Simulation summary

rhombohedral Pb2ScSbO6 (lead scandium antimonate) (R3, no. 146); revTPSS; atomic volume 16.8 Å^3/atom
monoclinic B12 Ca1 N8 O8 Sr1 (C2, no. 5); r²SCAN, from the elastic constants; polycrystalline longitudinal sound velocity 7.74 km s⁻¹; transverse elastic wave velocity v_t of the polycrystalline material 4.33 km s⁻¹; Debye temperature θ_D calculated from elastic constants 492 K
hexagonal Rh1 Sn1 (10-10) (P6/mmm, no. 191); r2SCAN meta-GGA; E_vac − E_F 4.25 eV
orthorhombic Ba3 Ce1 Se7 (Imm2, no. 44); derived from AMSET without the carriers' screening of phonons (r²SCAN's bands fitted to HSE06's, with spin-orbit coupling), and from the phonons' Boltzmann equation (r²SCAN+rVV10); maximum p-type thermoelectric figure of merit at 600 K (κ_L scaled from 300 K) 0.13
orthorhombic Al1 B12 Li1 Mg2 Y2 (100) (Pmc21, no. 26); r2SCAN meta-GGA; surface energy 2.30 J/m²
trigonal B1 H4 P1 (11-20) (P31, no. 144); r²SCAN+rVV10; surface energy 0.09 J/m²
orthorhombic Zn2NF (zinc nitride fluoride) (Pna21, no. 33); r2SCAN meta-GGA; shear modulus 17.9 GPa; modulus of elasticity 47.2 GPa
cubic Al6 Li1 Mg1 (Fm-3m, no. 225); DFT (PBEsol); formation enthalpy -0.04 eV/atom
hexagonal Tc3 W1 (11-20) (P63/mmc, no. 194); r2SCAN meta-GGA; surface energy 2.59 J/m²
rhombohedral B1 C1 Mg2 (R3m, no. 160); DFT (PBEsol); ρ(300 K) for 8 nm × 8 nm wire 16.0 uOhm cm
rhombohedral Fe1 O6 Os1 Pb2 (01-18) (R3, no. 146); r2SCAN meta-GGA (remark: may be polar); surface energy 0.89 J/m²
Mg4Te3S (P3m1), (10-10) surface; r²SCAN+rVV10; surface energy 0.42 J/m²
cubic Ga1 Rh1 V6 (Pm-3, no. 200); r2SCAN meta-GGA; formation enthalpy -0.31 eV/atom
ScHf2ZrOs4 (I4/mmm), spin-orbit: if heavy; the Boltzmann equation for a metal (on r²SCAN's electron-phonon coupling, with PBEsol's spin-orbit correction); r2SCAN electron-phonon resistivity at room temperature, SOC-corrected where applicable 3.51 uOhm cm; lowest principal value of ρ_e-ph at room temperature from r2SCAN with any correction for spin-orbit interaction 3.49 uOhm cm; maximum-to-minimum directional resistivity ratio from r2SCAN with any spin-orbit coupling correction 1.01; electronic mean free path ℓ at room temperature from r²SCAN, with any spin–orbit coupling correction included 55.0 nm; τ_Drude(300 K) 57.6 fs; r2SCAN square-wire resistivity ρ (w = 8 nm, T = 300 K, any SOC correction included) 25.0 uOhm cm
cubic Hf1 Ir1 Lu1 Rh1 (F-43m, no. 216), gap: HSE06; Meep, on r²SCAN; mask's best-focus shift between two pitches 7.3 nm; dense-line contrast of the mask 93.9 %
Zr7Fe22 (Fm-3m); r2SCAN meta-GGA; atomic volume 14.3 Å^3/atom